Computed values

Formula  Symmetry  Method  Result
trigonal BiAlIrO₆  P3̄1c  r2SCAN shifted to the HSE06 gap  refractive index n (λ → ∞) 3.61; electronic dielectric constant 13.1; n at 589 nm 2.07; long-wavelength refractive-index anisotropy 0.231; birefringence value (Δn) at λ = 589 nm 0.750; direct absorption onset at α = 1 μm⁻¹ 0.84 eV
monoclinic BaTeS₂O₈  C2/m  r2SCAN shifted to the HSE06 gap  refractive index n (λ → ∞) 1.82; electronic dielectric constant 3.32; n at 589 nm 1.86; long-wavelength refractive-index anisotropy 0.168; birefringence value (Δn) at λ = 589 nm 0.182; Abbe coefficient 30